First-principles data

hexagonal Mg3SbP (space group P63cm) by r²SCAN+rVV10 -> ΔH_f -0.6 eV per atom
orthorhombic NiPd2O3 (space group Pnma) by r²SCAN+U -> ΔH_f -0.8 eV per atom
rhombohedral Cs33Ti9O34 (space group R3) by r²SCAN+U -> ΔH_f -2.1 eV per atom
triclinic AlGe3MoN5 (space group P-1) by r2SCAN meta-GGA -> ΔH_f -0.2 eV per atom